compound, symmetry, case, method, remark, result
reaction Rh(EtCp)(CO)2* → Rh(EtCp)(CO)* + CO* on Rh(111) precovered with 7.6 CO per nm², -, 1.57 nm² cell, rev-vdW-DF2, -, "Rh–C distance in the transition state, breaking bond 2.56 angstrom; abs(ν_imag) at the TS, rigid slab 97 1/cm; net adsorbate charge at the transition state from Bader analysis 0.38 e; ZPE(TS) − ZPE(reactant state) 0.00 eV"
Re_4/MgO(100) (clean surface), -, unreacted with the surface, rev-vdW-DF2, the same calculation in r2SCAN+rVV10 missed its lab check, E(heaped or upright) − E(flat-lying) 0.47 eV
hydroxylated (0001) surface of wurtzite ZnO with 5.6 bridging OH groups per nm², -, "surface Zn atom (bonded to 4 O; 1.3 Å below the adsorbate-free surface's top heavy atom; one of 2 alike) beside intact adsorbed N2H4, coverage 0.92 per nm²", r²SCAN on r²SCAN+rVV10 geometries, the slab has an unscreened polarization field; a bond of the surface opens, Zn Bader charge (ground state) 1.30 e; q_Bader(Zn) with the core hole (hole charge included) 1.87 e; spread of the Zn 2p3/2 initial-state shifts across like atoms (highest minus lowest) 0.06 eV
hydrogen-terminated Si(001)-2×1 surface with an in-plane strain of −3.0%, -, "neutral In atom on Si's site, 2.22 nm² cell", HSE06-D3(BJ)//r²SCAN+rVV10, "its electronic state is in doubt; its k-points omit Γ, so the gap may be too wide", "computed gap of the thin slab with its surface states (with In in the third atomic layer (between the dimer rows)) 0.46 eV; highest occupied level of the slab (with In in the third atomic layer (between the dimer rows), relative to vacuum) -5.08 eV; lowest unoccupied level of the slab (with In in the third atomic layer (between the dimer rows), relative to vacuum) -4.63 eV; computed gap of the thin slab with its surface states (with In in the third atomic layer (under a dimer row)) 0.47 eV; highest occupied level of the slab (with In in the third atomic layer (under a dimer row), relative to vacuum) -5.14 eV; lowest unoccupied level of the slab (with In in the third atomic layer (under a dimer row), relative to vacuum) -4.67 eV"
IrSi, Pnma, "Br migration by the interstitial mechanism, at rest Br takes a site of Si and pushes that atom out, in the fastest direction, along [010], under 1 bar of Br2, as if the solution stayed dilute and no compound formed", r²SCAN+rVV10 + harmonic transition-state theory on rescaled r²SCAN geometries and vibrations, "not checked against measurements; the lowest interstitial has a host atom off its site, which may take a high barrier to reach; the small cell strains the interstitial, raising its energy; the small cell strains the saddle, raising its energy", log10 permeability in atoms/(m·s) at 100 °C -81.4; log10 permeability in atoms/(m·s) at 400 °C -37.4; log10 permeability in atoms/(m·s) at 800 °C -16.9
W_In near the a-HfO2/a-In3GaZn2O8 interface, -, "0.7 Å into the amorphous In3GaZn2O8 from interface 2, at a site bonded to 6 O, Fermi level at the VBM of amorphous In3GaZn2O8, against bcc W and tetragonal In", HSE06 hybrid DFT, one site in one model; not converged with the cell's size; a hybrid's energy for a metal is a doubtful reference; not checked against measurements, defect formation energy E_f for q = +2 -5.14 eV
bare monoclinic HfO2(001), -, "surface O atom (bonded to 2 Hf, and to Al of the adsorbate; level with the adsorbate-free surface's top heavy atom) beside intact adsorbed AlMe3, coverage 0.95 per nm²", PBEsol ΔSCF on r²SCAN+rVV10 geometries, "its lab check passed, but had no case like this; the surface is metastable, as it has a lower form; at best metastable, as a reacted form is lower", "O 1s BE (vs. E_vac of the adsorbate-free surface, one-point calibration to experiment) 536.02 eV; binding energy offset of the oxygen 1s photoemission peak from the substrate's own peak -0.17 eV"
amorphous Ga-Zn-O with Ga:Zn = 2:1, -, "O atom (bonded to 3 Ga; 2.90 Å from the defect) at interstitial H (charge -1; as H on metal; nearest metals Ga at 1.5 Å, Ga at 2.5 Å, Ga at 2.8 Å, Ga at 3.0 Å and Ga at 3.1 Å)", LAK on r²SCAN geometries, such values missed their lab check; a learned potential made the glass; usually not the lowest form at this charge, oxygen-17 quadrupolar coupling C_Q 5.01 MHz
α-quartz SiO2(0001) with 9.7 geminal silanols per nm², -, "band of the O-H stretch of hydrogen-bonded OH bonded to Si (3 modes per cell) at the reacting site after the step O-H* + HfCl4 → O-HfCl3* + HCl, 1.4 nm² cell", r²SCAN+rVV10, the product may have lower forms, mean bond length ⟨r⟩ of the stretching bonds 0.983 angstrom; axial component of the bond's Cartesian interatomic force constant 39.5 eV/Å²; d(H···O) 1.74 angstrom
"Pca2_1 Hf0.5Zr0.5O2:(Al,Gd) with 3.12% Al and 3.12% Gd on the cation sublattice and 1.56% charge-compensating V_O on the O sublattice", -, "stress-free, one quasi-random Hf15Zr15AlGdO63 cell, uniform polarization reversal through the tetragonal structure", r2SCAN meta-GGA, the same calculation in r2SCAN+rVV10 missed its lab check; real films switch at far lower fields, "intrinsic coercive field for forward switching, from the steepest slope of the energy path 9.2 MV/cm; backward intrinsic coercive field (maximum-slope estimate from the switching path) 7.8 MV/cm"
SiO2/4H-SiC(11-20) stack, -, added Si atom (bonded to 4 Si at 2.15 to 2.16 Å; 6.8 Å into the 4H-SiC from the interface) at Si on C's site (charge 0; 6.8 Å into the 4H-SiC from the interface) in a stack, r²SCAN ΔSCF on HSE06 geometries, atoms' shifts narrowly missed their lab check; one small model of the interface; the frozen core made Si's shifts 12% too large in test molecules, Si 2p binding energy shift with respect to the average in the interior of defect-free 4H-SiC -3.13 eV
beta-Ga2O3, C2/m, "Zr on Ga's site next to a vacancy of O, on the Ga site with 6 O neighbours at a mean 2.00 Å and the O site with 4 Ga neighbours at a mean 2.01 Å, net spin 1 μB at charge +2 and 0 μB at charge +1, in a metastable form at charge +2 and +1", HISS, one charge is never the lowest (negative U); the pair isn't bound at some charges; the host also self-traps holes; such values missed their lab check, PL band width W(0 K) for hole capture by the +1 state 0.53 eV